DFT results

- cubic SrS (space group Fm-3m), on the lattice of SrSe: PBE+D3 ε_s 15.5 [experiment: unstrained SrS (Fm-3m): static permittivity 9.4]
- orthorhombic SiPN3 (space group Amm2): PBE ε_s 9.0
- cubic NaI (space group Fm-3m), +2.4% biaxial strain in the (001) plane, other dimensions held: PBEsol ε_s 8.5 [experiment: unstrained NaI (NaCl structure, Fm-3m): static permittivity 7.31 (300 K)]
- orthorhombic HLuO2 (space group Pmn21): PBEsol ε_s 13.2
- defect chalcopyrite ZnGa2S4: PBEsol ε_s 9.3
- calcite-type InBO3 (space group R-3c): PBEsol ε_s 10.1
- hexagonal GeSiC2 (space group P-6m2), -0.75% biaxial strain in the (0001) plane: PBE+D3(BJ) ε_s 16.6
- orthorhombic Al2AsSb (space group Pmn21), -3% uniaxial strain along [010]: PBEsol (remark: doubtful) ε_s 12.8
- sulvanite Cu3NbS4 (space group P-43m): PBEsol ε_s 7.0
- 6H-SiC (space group P63mc), +1.5% biaxial strain in the (0001) plane: PBE ε_s 10.6 [experiment: unstrained SiC (6H, P63mc): static permittivity 9.7 (298 K)]
- rhombohedral MgZnO2 (space group R3m), +1.6% biaxial strain in the (0001) plane, other dimensions held: PBEsol ε_s 8.1
- tetragonal LiInO2 (space group I41/amd), +3.6% biaxial strain in the (001) plane: PBEsol ε_s 30.9
- trigonal Pd3P2S8 (space group P-3m1), +1.5% uniaxial strain along [1-100]: PBE+D3(BJ) ε_s 8.0
- t-ZrO2, +1.6% uniaxial strain along [100]: PBEsol ε_s 74.2 [experiment: unstrained ZrO2 (tetragonal, P42/nmc): static permittivity 26 (ceramic, 298 K, at 100 kHz)]
- hexagonal SnO2 (space group P63mc), +4.5% biaxial strain in the (0001) plane, other dimensions held: PBE+D3(BJ) (remark: doubtful) ε_s 11.0 [experiment: unstrained SnO2 (cassiterite, P42/mnm): static permittivity 14 (natural mineral, dielectric-liquid separation method)]
- rhombohedral B6P (space group R-3m), -0.5% uniaxial strain along [0001]: PBE ε_s 7.8
- cubic Si3N4 (space group Fd-3m), on the lattice of Ge3N4: PBEsol ε_s 17.6 [experiment: unstrained Si3N4 (amorphous): static permittivity 7 (low-frequency)]
- β-Ge3N4 (space group P63/m): PBE ε_s 10.3 [experiment: Ge3N4 (phase not stated): static permittivity 6.5 (film)]
- wurtzite MgO (space group P63mc), +5.4% shear strain between [1-100] and [0001]: PBE ε_s 6.1 [experiment: unstrained MgO (cubic, Fm-3m): static permittivity 10]
- chalcopyrite ZnSiAs2, -1% biaxial strain in the (100) plane: PBEsol (remark: doubtful) ε_s 14.4
- rhombohedral Li2TaSbO6 (space group R3), +3% shear strain between [0001] and [11-20]: PBEsol ε_s 23.7
- tetragonal HfO2, -1.6% biaxial strain in the (001) plane: PBEsol ε_s 39.9 [experiment: unstrained HfO2 (phase not stated): static permittivity 25 (bulk value)]
- layered LiCoO2 (space group R-3m): PBE (remark: doubtful) ε_s 17.4
- HfTiO4 (space group I-4m2), -2.4% biaxial strain in the (001) plane: PBEsol ε_s 55.5 [experiment: unstrained HfTiO4 (Pbcn): static permittivity 33.3 (ceramic, quenched (high) form)]
- monoclinic GaAl7P8 (space group Pm), +2% uniaxial strain along [010]: r²SCAN ε_s 9.9
- trigonal ScAlN2 (space group P3m1), at 16 GPa: PBE (remark: doubtful) ε_s 71.0
- trigonal HfSnS4 (space group P-3m1), at 2 GPa: PBE+D3(BJ) ε_s 22.4
- CsCl-type RbCl, +1% biaxial strain in the (111) plane: PBE ε_s 9.7 [experiment: unstrained RbCl (Fm-3m): static permittivity 5.1]
- trigonal PbZnSeTe (space group P3m1), on the lattice of PbCdSeTe: PBE (remark: doubtful) ε_s 14.4
- wurtzite AlN, -2.4% uniaxial strain along [11-20], other dimensions held: PBEsol ε_s 8.4 [experiment: unstrained AlN (hexagonal, P63mc): static permittivity 8.5]
- hexagonal PbCaO2 (space group P-6m2): PBEsol ε_s 34.7
- fluorite-type SrCl2 (space group Fm-3m), +2% biaxial strain in the (001) plane, other dimensions held: r²SCAN+D3(BJ)-ATM ε_s 7.9 [experiment: unstrained SrCl2 (Fm-3m): static permittivity 9.19 (298 K)]